DFT results

| compound | symmetry | case | method | remark | result |
|---|---|---|---|---|---|
| cubic antiperovskite Ca$_3$GeO | - | n-type carriers | HSE06 + spin-orbit coupling | - | S (900 K, doping 1e+18 cm⁻³) -80 uV/K; S (900 K, doping 1e+19 cm⁻³) -288 uV/K; S (900 K, doping 1e+20 cm⁻³) -149 uV/K |
| In$_2$TeSe$_2$ | C2/m | hole carriers | HSE06 + spin-orbit coupling | - | S (900 K, doping 1e+18 cm⁻³) 412 uV/K; S (900 K, doping 1e+19 cm⁻³) 417 uV/K; S (900 K, doping 1e+20 cm⁻³) 221 uV/K; S (900 K, doping 1e+21 cm⁻³) 53 uV/K |
| Bi$_2$SiO$_5$ | Cmc2$_1$ | hole carriers | r2SCAN + spin-orbit coupling | - | S (900 K, doping 1e+18 cm⁻³) 754 uV/K; S (900 K, doping 1e+19 cm⁻³) 556 uV/K; S (900 K, doping 1e+20 cm⁻³) 359 uV/K; S (900 K, doping 1e+21 cm⁻³) 176 uV/K |
| Ag$_2$HgSnSe$_2$S$_2$ | Fmm2 | n-type carriers | HSE06 + spin-orbit coupling | - | S (900 K, doping 1e+18 cm⁻³) -287 uV/K; S (900 K, doping 1e+19 cm⁻³) -176 uV/K; S (900 K, doping 1e+20 cm⁻³) -68 uV/K |
| double perovskite NaLaMgTeO$_6$ | - | n-type carriers | HSE06 + spin-orbit coupling | - | S (900 K, doping 1e+18 cm⁻³) -547 uV/K; S (900 K, doping 1e+19 cm⁻³) -350 uV/K; S (900 K, doping 1e+20 cm⁻³) -166 uV/K |
| 2H-WS$_2$ | - | n-type carriers | HSE06 + spin-orbit coupling | - | S (900 K, doping 1e+18 cm⁻³) -754 uV/K; S (900 K, doping 1e+19 cm⁻³) -556 uV/K; S (900 K, doping 1e+20 cm⁻³) -358 uV/K; S (900 K, doping 1e+21 cm⁻³) -168 uV/K |
| Ag$_3$InGa$_2$Se$_6$ | I$\bar{4}$ | hole carriers | r2SCAN + spin-orbit coupling | The undoped crystal's own electrons and holes change the coefficient by 10 μV/K or more up to 10¹⁹ per cm³ at 900 K, and the second set's often at heavier doping and lower temperature too. Those values, of which some even have their sign reversed, hang on the gap, and on giving electrons and holes the same relaxation time. r2SCAN usually makes a gap too narrow. HSE06 gives these bands a gap of 1.21 eV | S (900 K, doping 1e+18 cm⁻³) -3 uV/K; S (900 K, doping 1e+19 cm⁻³) 461 uV/K; S (900 K, doping 1e+20 cm⁻³) 290 uV/K; S (900 K, doping 1e+21 cm⁻³) 128 uV/K |
| Li$_2$SrSiO$_4$ | P3$_1$21 | hole carriers | r2SCAN + spin-orbit coupling | The holes are so heavy that they may hop rather than move in bands, which the calculation assumes | S (900 K, doping 1e+18 cm⁻³) 887 uV/K; S (900 K, doping 1e+19 cm⁻³) 689 uV/K; S (900 K, doping 1e+20 cm⁻³) 490 uV/K; S (900 K, doping 1e+21 cm⁻³) 295 uV/K |
| BaCuScSe$_3$ | Cmcm | hole carriers | HSE06 + spin-orbit coupling | - | S (900 K, doping 1e+18 cm⁻³) 609 uV/K; S (900 K, doping 1e+19 cm⁻³) 413 uV/K; S (900 K, doping 1e+20 cm⁻³) 232 uV/K; S (900 K, doping 1e+21 cm⁻³) 91 uV/K |
| Na2CO3 | C2/m | electrons | r2SCAN + spin-orbit coupling | - | S (900 K, doping 1e+18 cm⁻³) -574 uV/K; S (900 K, doping 1e+19 cm⁻³) -377 uV/K; S (900 K, doping 1e+20 cm⁻³) -189 uV/K |
| Sb$_4$O$_5$Cl$_2$ | P2$_1$/c | n-type carriers | HSE06 + spin-orbit coupling | - | S (900 K, doping 1e+18 cm⁻³) -694 uV/K; S (900 K, doping 1e+19 cm⁻³) -496 uV/K; S (900 K, doping 1e+20 cm⁻³) -302 uV/K; S (900 K, doping 1e+21 cm⁻³) -135 uV/K |
| potassium rhodizonate (KC$_3$O$_3$) | - | n-type carriers | r2SCAN + spin-orbit coupling | The undoped crystal's own electrons and holes change the coefficient by 10 μV/K or more up to 10¹⁸ per cm³ at 900 K, and the second set's often at heavier doping and lower temperature too. Those values hang on the gap, and on giving electrons and holes the same relaxation time. r2SCAN usually makes a gap too narrow. HSE06 gives these bands a gap of 1.79 eV | S (900 K, doping 1e+18 cm⁻³) -607 uV/K; S (900 K, doping 1e+19 cm⁻³) -602 uV/K; S (900 K, doping 1e+20 cm⁻³) -407 uV/K; S (900 K, doping 1e+21 cm⁻³) -208 uV/K |
| C$_3$H$_4$LiN$_7$O | P$\bar{1}$ | hole carriers | r2SCAN + spin-orbit coupling | - | S (900 K, doping 1e+18 cm⁻³) 782 uV/K; S (900 K, doping 1e+19 cm⁻³) 584 uV/K; S (900 K, doping 1e+20 cm⁻³) 385 uV/K; S (900 K, doping 1e+21 cm⁻³) 180 uV/K |
| K$_2$ZnTe$_2$ | Ibam | n-type carriers | HSE06 + spin-orbit coupling | - | S (900 K, doping 1e+18 cm⁻³) -656 uV/K; S (900 K, doping 1e+19 cm⁻³) -458 uV/K; S (900 K, doping 1e+20 cm⁻³) -266 uV/K; S (900 K, doping 1e+21 cm⁻³) -111 uV/K |
| Sr$_7$Sn(BO$_3$)$_6$ | R$\bar{3}$ | hole carriers | r2SCAN + spin-orbit coupling | The holes are so heavy that they may hop rather than move in bands, which the calculation assumes | S (900 K, doping 1e+18 cm⁻³) 873 uV/K; S (900 K, doping 1e+19 cm⁻³) 675 uV/K; S (900 K, doping 1e+20 cm⁻³) 476 uV/K; S (900 K, doping 1e+21 cm⁻³) 278 uV/K |
| MoS$_2$ | P6$_3$/mmc | n-type carriers | r2SCAN + spin-orbit coupling | - | S (900 K, doping 1e+18 cm⁻³) -758 uV/K; S (900 K, doping 1e+19 cm⁻³) -566 uV/K; S (900 K, doping 1e+20 cm⁻³) -369 uV/K; S (900 K, doping 1e+21 cm⁻³) -182 uV/K |
| MgCdS$_2$ | Cm | hole carriers | r2SCAN + spin-orbit coupling | - | S (900 K, doping 1e+18 cm⁻³) 773 uV/K; S (900 K, doping 1e+19 cm⁻³) 575 uV/K; S (900 K, doping 1e+20 cm⁻³) 379 uV/K; S (900 K, doping 1e+21 cm⁻³) 196 uV/K |
| SrIn2P2 | R-3m | holes | r2SCAN + spin-orbit coupling | The undoped crystal's own electrons and holes change the coefficient by 10 μV/K or more up to 10¹⁸ per cm³ at 900 K, and the second set's often at heavier doping and lower temperature too. Those values hang on the gap, and on giving electrons and holes the same relaxation time. r2SCAN usually makes a gap too narrow. HSE06 gives these bands a gap of 0.95 eV | S (900 K, doping 1e+18 cm⁻³) 439 uV/K; S (900 K, doping 1e+19 cm⁻³) 291 uV/K; S (900 K, doping 1e+20 cm⁻³) 126 uV/K |
| BaSrGe | Pnma | hole carriers | HSE06 + spin-orbit coupling | - | S (900 K, doping 1e+18 cm⁻³) -48 uV/K; S (900 K, doping 1e+19 cm⁻³) 200 uV/K; S (900 K, doping 1e+20 cm⁻³) 193 uV/K; S (900 K, doping 1e+21 cm⁻³) 90 uV/K |
| C$_8$H$_8$CaO$_8$ | P$\bar{1}$ | n-type carriers | r2SCAN + spin-orbit coupling | - | S (900 K, doping 1e+18 cm⁻³) -719 uV/K; S (900 K, doping 1e+19 cm⁻³) -521 uV/K; S (900 K, doping 1e+20 cm⁻³) -324 uV/K; S (900 K, doping 1e+21 cm⁻³) -137 uV/K |
| CsNbF$_6$ | R$\bar{3}$ | n-type carriers | r2SCAN + spin-orbit coupling | The electrons are so heavy that they may hop rather than move in bands, which the calculation assumes | S (900 K, doping 1e+18 cm⁻³) -880 uV/K; S (900 K, doping 1e+19 cm⁻³) -682 uV/K; S (900 K, doping 1e+20 cm⁻³) -483 uV/K; S (900 K, doping 1e+21 cm⁻³) -283 uV/K |
| LiB$_{13}$C$_2$ | Imma | hole carriers | HSE06 + spin-orbit coupling | - | S (900 K, doping 1e+18 cm⁻³) 718 uV/K; S (900 K, doping 1e+19 cm⁻³) 521 uV/K; S (900 K, doping 1e+20 cm⁻³) 329 uV/K; S (900 K, doping 1e+21 cm⁻³) 175 uV/K |
| SnICl | Pnma | n-type carriers | r2SCAN + spin-orbit coupling | - | S (900 K, doping 1e+18 cm⁻³) -675 uV/K; S (900 K, doping 1e+19 cm⁻³) -477 uV/K; S (900 K, doping 1e+20 cm⁻³) -283 uV/K; S (900 K, doping 1e+21 cm⁻³) -114 uV/K |
| Cu$_2$ZnSnSe$_3$S | Cm | n-type carriers | r2SCAN + spin-orbit coupling | The undoped crystal's own electrons and holes change the coefficient by 10 μV/K or more up to 10¹⁸ per cm³ at 300 K, up to 10¹⁹ at 600 K and up to 10¹⁹ at 900 K, and the second set's often at heavier doping and lower temperature too. Those values hang on the gap, and on giving electrons and holes the same relaxation time. r2SCAN usually makes a gap too narrow. HSE06 gives these bands a gap of 0.68 eV | S (900 K, doping 1e+18 cm⁻³) -64 uV/K; S (900 K, doping 1e+19 cm⁻³) -94 uV/K; S (900 K, doping 1e+20 cm⁻³) -145 uV/K |
| HfW$_2$O$_8$ | P$\bar{3}$m1 | hole carriers | HSE06 + spin-orbit coupling | - | S (900 K, doping 1e+18 cm⁻³) 881 uV/K; S (900 K, doping 1e+19 cm⁻³) 683 uV/K; S (900 K, doping 1e+20 cm⁻³) 484 uV/K; S (900 K, doping 1e+21 cm⁻³) 286 uV/K |
| Sr2MgP2 | Cmc21 | holes | HSE06 + spin-orbit coupling | - | S (900 K, doping 1e+18 cm⁻³) 708 uV/K; S (900 K, doping 1e+19 cm⁻³) 510 uV/K; S (900 K, doping 1e+20 cm⁻³) 317 uV/K; S (900 K, doping 1e+21 cm⁻³) 143 uV/K |
| CaNb$_2$O$_3$(PO$_4$)$_2$ | C2/c | n-type carriers | HSE06 + spin-orbit coupling | - | S (900 K, doping 1e+18 cm⁻³) -778 uV/K; S (900 K, doping 1e+19 cm⁻³) -579 uV/K; S (900 K, doping 1e+20 cm⁻³) -381 uV/K; S (900 K, doping 1e+21 cm⁻³) -186 uV/K |
| NH$_4$BePO$_4$ | Pna2$_1$ | hole carriers | HSE06 + spin-orbit coupling | - | S (900 K, doping 1e+18 cm⁻³) 802 uV/K; S (900 K, doping 1e+19 cm⁻³) 603 uV/K; S (900 K, doping 1e+20 cm⁻³) 405 uV/K; S (900 K, doping 1e+21 cm⁻³) 208 uV/K |
| Zn3Te2Se | Cc | electrons | HSE06 + spin-orbit coupling | - | S (900 K, doping 1e+18 cm⁻³) -378 uV/K; S (900 K, doping 1e+19 cm⁻³) -194 uV/K; S (900 K, doping 1e+20 cm⁻³) -97 uV/K |
| SrTi(BO3)2 | R-3 | electrons | HSE06 + spin-orbit coupling | - | S (900 K, doping 1e+18 cm⁻³) -853 uV/K; S (900 K, doping 1e+19 cm⁻³) -654 uV/K; S (900 K, doping 1e+20 cm⁻³) -456 uV/K; S (900 K, doping 1e+21 cm⁻³) -262 uV/K |
| BaTi$_5$O$_{11}$ | P2$_1$/c | n-type carriers | r2SCAN + spin-orbit coupling | - | S (900 K, doping 1e+18 cm⁻³) -769 uV/K; S (900 K, doping 1e+19 cm⁻³) -570 uV/K; S (900 K, doping 1e+20 cm⁻³) -372 uV/K; S (900 K, doping 1e+21 cm⁻³) -179 uV/K |
| Ba2InAsS5 | Cmc21 | electrons | r2SCAN + spin-orbit coupling | - | S (900 K, doping 1e+18 cm⁻³) -676 uV/K; S (900 K, doping 1e+19 cm⁻³) -478 uV/K; S (900 K, doping 1e+20 cm⁻³) -280 uV/K; S (900 K, doping 1e+21 cm⁻³) -80 uV/K |